Computed values

Ag2SiTe4Zn (I-4) | r2SCAN+rVV10 and r2SCAN | largest thickness-shear coupling k² 1.0 % | highest transverse thin-film piezoelectric coefficient e_31,f 0.16 C/m² | (e_31,f²/ε)_max 0.3 GPa
BeMgSe2 (I-42d) | r2SCAN (remark: signs depend on the cell's orientation) | piezoelectric charge coefficient d14 0.9 pC/N | piezoelectric charge coefficient d36 4.7 pC/N
CsCuO (Cmcm) | r2SCAN+rVV10 | mean Cs on-site force constant 33 N/m | mean Cu on-site force constant 215 N/m | mean O on-site force constant 182 N/m
CuGeO3 (P21/c) | r2SCAN and HSE06 | electronic dielectric constant 4.11 | ionic permittivity 6.70 | refraction index 2.03 | double refraction 0.103 | sub-bandgap reflectance 0.115 | high-frequency polarizability α_∞ 6.20 Å³ per formula unit; vs experiment: CuGeO3 (Pmma): electronic permittivity = 3 (along y, axis labelled y in source)
ZnPtTeO6 (P42nm) | r2SCAN (remark: signs depend on the cell's orientation) | piezoelectric charge coefficient d15 2.3 pC/N | piezoelectric charge coefficient d31 0.2 pC/N | piezoelectric charge coefficient d33 -0.4 pC/N
BaCa2S3 (P-3m1) | r2SCAN and r2SCAN+rVV10 | electronic dielectric constant 4.64 | ionic permittivity 6.98 | refraction index 2.15 | double refraction 0.017 | sub-bandgap reflectance 0.134 | high-frequency polarizability α_∞ 20.3 Å³ per formula unit
Ba3V4O13 (C2/c) | HSE06 | electronic dielectric constant 3.18 | refraction index 1.78 | double refraction 0.047 | sub-bandgap reflectance 0.079 | high-frequency polarizability α_∞ 33.9 Å³ per formula unit
Pt8In2As (P4/mmm), Pt 4f core level, reference: platinum, in space group 225 | r2SCAN | E_B referred to the Fermi level 71.24 eV | binding energy shift ΔE_B 0.17 eV | initial-state CLS -0.33 eV | screening contribution to the core-level shift 0.50 eV
Ta2Mo2O11 (R-3m), holes | HSE06+SOC | (PF/τ)_max (300 K) 30 ×10¹⁰ W/(m K² s) | (PF/τ)_max (600 K) 37 ×10¹⁰ W/(m K² s) | (PF/τ)_max (900 K) 38 ×10¹⁰ W/(m K² s)
Ge2S3 (Pnma) | r2SCAN and r2SCAN+rVV10 | total (electronic + ionic) dielectric constant 16.3
AuCu3-type Ga3Lu | r2SCAN | resistivity ρ at 300 K 13.0 μΩ cm; vs experiment: resistivity = 11.2 μΩ cm (AuCu3 type, single crystal, 300 K, four-probe dc)
Ag2GaInTe4 (I-42m), hole-type charge carriers | r2SCAN+SOC (remark: The undoped crystal's own electrons and holes change the coefficient by 10 μV/K or more up to 10¹⁸ per cm³ at 300 K, up to 10¹⁹ at 600 K and up to 10²⁰ at 900 K, and the second set's often at heavier doping and lower temperature too. Those values, of which some even have their sign reversed, hang on the gap, and on giving electrons and holes the same relaxation time. r2SCAN usually makes a gap too narrow. HSE06 gives these bands a gap of 0.43 eV) | thermopower at 300 K for a doping level of 1e+18 cm⁻³ 126 μV K⁻¹ | thermopower at 300 K for a doping level of 1e+19 cm⁻³ 192 μV K⁻¹ | thermopower at 300 K for a doping level of 1e+20 cm⁻³ 102 μV K⁻¹ | thermopower at 300 K for a doping level of 1e+21 cm⁻³ 37 μV K⁻¹
AgMgP2O7 (C2) | r2SCAN | ΔE_hull 1 meV/atom | cohesive energy (E_coh) 5.02 eV/atom | D_calc 4.05 g/cm³
PbSb2Te4 (R-3m), electron carriers | HSE06+SOC | thermopower at 600 K for a doping level of 1e+18 cm⁻³ -97 μV K⁻¹ | thermopower at 600 K for a doping level of 1e+19 cm⁻³ -172 μV K⁻¹ | thermopower at 600 K for a doping level of 1e+20 cm⁻³ -87 μV K⁻¹
O13P3Sr5 (P6_3/m) | r2SCAN | one-dimensional rms displacement of Sr atoms at 0 K 0.041 Å | one-dimensional rms displacement of P atoms at 0 K 0.041 Å | one-dimensional rms displacement of O atoms at 0 K 0.064 Å
tungstyl chloride (Pmc2_1), hole-type charge carriers | r2SCAN+SOC | thermopower at 300 K for a doping level of 1e+18 cm⁻³ 729 μV K⁻¹ | thermopower at 300 K for a doping level of 1e+19 cm⁻³ 532 μV K⁻¹ | thermopower at 300 K for a doping level of 1e+20 cm⁻³ 338 μV K⁻¹ | thermopower at 300 K for a doping level of 1e+21 cm⁻³ 169 μV K⁻¹
DyPtSi (Pnma) | r2SCAN | ħω_p,a 3.5 eV | Drude plasma frequency along b 5.1 eV | Drude plasma energy ħω_p in the c direction 3.8 eV
MgGe2O5 (P-1), electrons | r2SCAN+SOC | thermopower at 900 K for a doping level of 1e+18 cm⁻³ -499 μV K⁻¹ | thermopower at 900 K for a doping level of 1e+19 cm⁻³ -304 μV K⁻¹ | thermopower at 900 K for a doping level of 1e+20 cm⁻³ -129 μV K⁻¹
LaMgPd (P-62m) | r2SCAN | ħω_p 3.1 eV | root-mean-square Fermi velocity 0.34 ×10⁶ m/s | sum of the spin-up and spin-down DOS at the Fermi energy 0.75 per eV per atom | λ_e-ph 0.57 | electron–phonon transport coupling constant λ_tr 0.56 | λ_tr-weighted median phonon energy 9.5 meV
FeAl2Se3S (P1) | r2SCAN | Fe phonon band center 166 cm-1 | Al phonon band center 314 cm-1 | Se phonon band center 148 cm-1 | S phonon band center 252 cm-1
aluminium monoxycarbide (I-42d) | HSE06 | electronic dielectric constant 4.94 | refraction index 2.22 | double refraction 0.039 | sub-bandgap reflectance 0.144 | high-frequency polarizability α_∞ 6.06 Å³ per formula unit; vs experiment: Al2CO (hexagonal, P63mc): refractive index = 2.11 (at 589 nm, in the basal plane)
Hf2K2O5 (Pnna) | r2SCAN | K phonon band center 136 cm-1 | Hf phonon band center 162 cm-1 | O phonon band center 413 cm-1
monobasic calcium phosphate (P-1), hole-type charge carriers | r2SCAN+SOC (remark: The holes are so heavy that they may hop rather than move in bands, which the calculation assumes) | thermopower at 300 K for a doping level of 1e+18 cm⁻³ 748 μV K⁻¹ | thermopower at 300 K for a doping level of 1e+19 cm⁻³ 550 μV K⁻¹ | thermopower at 300 K for a doping level of 1e+20 cm⁻³ 352 μV K⁻¹ | thermopower at 300 K for a doping level of 1e+21 cm⁻³ 159 μV K⁻¹
Mg4SiSn (R-3m) | r2SCAN | F_vib(50 K) 36 meV/atom | F_vib(100 K) 33 meV/atom | F_vib(200 K) 18 meV/atom | F_vib(298 K) -8 meV/atom | F_vib(600 K) -129 meV/atom | F_vib(1000 K) -349 meV/atom